Calculated properties

α-cristobalite SiO2(101) with 4.9 single silanols per nm², band of the symmetric In-C stretch of CH3 bonded to In (one mode per cell) at the reacting site after the step O-SiMe3* + InMe3 → O-InMe2* + SiMe4 (earlier: SiMe3(NMe2) binds at O-H and loses NMe2 as HNMe2), 1.6 nm² cell; r2SCAN+rVV10 (remark: such values missed their lab check in r2SCAN+rVV10; the product may have lower forms; less sure, as it couples to atoms that were held); harmonic frequency: 485 cm^-1; harmonic frequency of the deuterated isotopologue (D replacing H): 441 cm^-1
SiCl4 adsorbed on Co/Si-terminated CoSi(100) precovered with 3.4 CH2CHCH2 per nm², 1.17 nm² cell; optB88-vdW//rev-vdW-DF2 (remark: the same calculation in rev-vdW-DF2 missed its lab check on clean surfaces); binding energy to the surface (negative if bound): -0.55 eV
glassy In$_{2}$O$_{3}$, In atom (bonded to 6 O at 2.03 to 2.41 Å), sample 6, generated by quenching, no defect introduced; HSE06 on r2SCAN geometries (remark: such values missed their lab check, which had only other elements; a learned potential made the glass); ¹¹⁵In quadrupole coupling C_Q (eQV_zz/h): 301 MHz
iridium [Fm-3m], cleavage fracture on a (111) plane decorated with Pt_Ir substitutional defects, 1 Pt per 4 primitive in-plane unit cells (planar density 3.91 × 10¹⁴ cm⁻²), electrically neutral cell, fracture plane between layers initially 2.22 Å apart; DFT-r2SCAN (remark: not checked against measurements); change in rigid work of separation per Pt atom relative to the pure crystal: -0.55 eV; theoretical cohesive strength for rigid-block separation: 39.3 GPa; peak traction change Δσ$_{max}$/σ$_{max}$,0 relative to the pure crystal: -7.4 %
Si [Fd-3m], interstitial Ar at the 30° Shockley partial, Burgers vector 1/6⟨112⟩, line along ⟨110⟩, glide plane (111), core structure: glide set, with its core atoms paired along the line, one defect per 15.4 Å of line; DFT-r2SCAN (remark: not checked against measurements); (+1/0) transition level above the bulk valence band maximum for the defect in bulk material: 0.21 eV; (0/-1) transition level above the bulk valence band maximum for the defect in bulk material: 0.75 eV
BN [P63mc], wurtzite structure, in shear on (10-10) along [-12-10], other stresses relaxed; DFT-r2SCAN; normal strain ε$_{n}$ across the shear plane at γ = 1.4%: 0.0 %; normal strain ε$_{n}$ across the shear plane at γ = 3.5%: 0.1 %; normal strain ε$_{n}$ across the shear plane at γ = 7%: 0.4 %; normal strain ε$_{n}$ across the shear plane at γ = 10.5%: 0.9 %; normal strain ε$_{n}$ across the shear plane at γ = 14%: 1.5 %; normal strain ε$_{n}$ across the shear plane at γ = 17.5%: 2.3 %
wurtzite ZnO [P63mc], Au on Zn's site, charge +1, Au relaxed off the site, no free-carrier scattering, 1e20 defects/cm³, averaged over directions; r2SCAN + T-matrix and Boltzmann transport (remark: this method missed its lab check on dopants that give free carriers; the defect's scattering is probably a little low; sensitive to a small gap between the defect's levels); lattice thermal conductivity at 300 K with defect scattering from force-constant changes only: 36.3 W/mK
a-InZnO (In:Zn = 1:1), Zn atom (neighbours O at 1.88, 1.90 and 2.03 Å; H at 1.65 Å; nearest metal Zn at 2.90 Å; 1.65 Å from the defect) at an O vacancy holding one H (charge +1; as H on metal; the missing O was bonded to 1 In and 2 Zn; nearest metals Zn at 1.8 Å, In at 2.1 Å, Zn at 2.4 Å, Zn at 3.4 Å and Zn at 3.5 Å); HSE06 ΔSCF on r2SCAN geometries (remark: not checked against measurements; a learned potential made the glass; the structure isn't a minimum in HSE06; without the cell's charged background, about 0.2 eV higher per unit of positive charge); Zn 2p XPS binding energy shift vs. the mean over Zn atoms in the defect-free film: 0.36 eV
clean Y$_{2}$O$_{3}$(111) slab with the bixbyite structure, reaction Y(SCH3)* + CH3SH(g) → Y(SCH3)2* + H* (on O) at a top Y atom (originally bonded to 5 O), periodic surface cell, 1.94 nm² in area; rev-vdW-DF2//r2SCAN+rVV10 (remark: not checked against measurements; a state may be metastable); reaction energy ΔE for taking up the ligand: -1.02 eV
alpha-gallium nitride, As-Li pair (As$_\text{N}$–Li$_\text{Ga}$), charge +1, spin 1/2, about C1 symmetry, nucleus: Ga with 4 N at 1.93 to 1.97 Å and 1 Li at 2.58 Å, 4.12 Å from the atom with the most spin; DFT-HSE06 (remark: a lower, rearranged state exists); ⁶⁹Ga quadrupole coupling constant: 7.81 MHz; η: 0.65; spin density integrated over the atom's Voronoi cell: 0.002 electrons; atomic s spin population ρ$_{s}$ (PAW sphere): -0.001 electrons; site-projected net spin of p character (PAW sphere): 0.001 electrons; d-orbital spin population in the atom's PAW sphere: 0.003 electrons
O vacancy decorated with 2 H atoms near the amorphous HfO$_{2}$/amorphous SiO$_{2}$ interface, 2.0 Å deep in a-HfO$_{2}$, measured from interface 1; TASK (remark: one site in one model; the same calculation in HSE06 missed its lab check); Fermi level above the amorphous HfO$_{2}$ VBM at which charge states +2 and 0 have equal formation energy: 3.21 eV
elementary step Zn(C$_{2}$H$_{5}$)$_{2}$* → Zn(C$_{2}$H$_{5}$)* + C$_{2}$H$_{5}$* on Ru(0001) at an Cl precoverage of 5.9 nm⁻², slab area 1.02 × 10⁻¹⁴ cm² per cell; RPBE//rev-vdW-DF2 (remark: no saddle was found on the path); E$_{max}$(proposed path) − E(gas-phase reactant): 0.66 eV
amorphous Al2O3 on amorphous InGa3Zn2O8, O atom (bonded to 1 H at 1.00 Å, 1 Al at 1.74 Å and 1 In at 2.13 Å; bonded to the added H; 2.1 Å into the amorphous InGa3Zn2O8 from the interface) at N on O's site with added H (charge +6; 1.6 Å into the amorphous InGa3Zn2O8 from the interface) in a stack; r2SCAN ΔSCF on HSE06 geometries (remark: atoms' shifts narrowly missed their lab check; one small model of the interface; includes a wider rearrangement of the stack; an unsure alignment); O 1s binding energy shift with respect to the same atom without the defect: 2.50 eV
Rh thermal ALD process [RhCl(PF3)2]2/O3 on Rh(100), doses: 10 Pa for 2 s then 100 Pa for 10 s, with 5 s purges; a mean-field microkinetic model on RPBE//rev-vdW-DF2 (worse than guessing on published processes) (remark: this model missed its lab check; saturation is unsure, as dense layers rebuild the surface; unlimited, CVD-like growth from an endless supply of gas; the outcome rests on a by-product's vapour pressure, which is very unsure); net growth per cycle (GPC) of Rh at 400 °C: 6.0 atoms/nm²
niobium nitride [Fm-3m], sheared along [001] on (110), cell otherwise free to relax; DFT-r2SCAN (remark: in r2SCAN the structure is unstable, or nearly so, even before it's strained); min. Nb-N distance at max. stress (neighbors defined at zero strain): 2.24 Å; longest Nb-N distance at maximum stress among pairs that are neighbours in the undeformed lattice: 2.32 Å
hydroxyl-covered (0001) face of alpha-Al$_{2}$O$_{3}$ bearing 15.3 bridged OH groups per square nanometre, Ru atom (in a molecule with no bond to the surface; bonded to 7 C) of intact adsorbed tricarbonyl(1,3-cyclohexadiene)ruthenium, coverage = 0.73/nm2; HSE06 ΔSCF on r2SCAN+rVV10 geometries (remark: its lab check passed, but had no case like this; its calibration, in a metal, may not carry over; less sure for a transition metal in a compound); Ru 3d5/2 binding energy (referenced to the vacuum level of the adsorbate-free surface, calibrated to one measured line): 286.42 eV